DFT results

We ran r²SCAN+rVV10 on the band of the O-H stretch of weakly hydrogen-bonded OH bonded to Si (the lower in wavenumber of 2 such; one mode per cell) at the reacting site after the step O-SiMe3* + MoO2Cl2 → O-MoO2Cl* + SiMe3Cl (earlier: SiMe3(NMe2) binds at O-H and loses NMe2 as HNMe2) on α-cristobalite SiO2(101) surface with 4.9 single silanol groups per nm² (simulation cell of 1.6 nm²) (remark: such values missed their lab check in r2SCAN+rVV10; the product may have lower forms) and found that its harmonic wavenumber is 3740 cm-1 and its harmonic wavenumber with D in place of H is 2724 cm-1.